Computed values

We ran r²SCAN on HgCdCu4I8 (#38) and found that its orientationally averaged effective hole mass (harmonic average) is 0.590 m_0. When MoSeTe (#8) (biaxially strained by -1% in the (100) plane) is calculated with r²SCAN+rVV10, the strain energy is 2.909 meV per atom and the half-trace of the in-plane stress tensor (compression negative) is -1.898 GPa.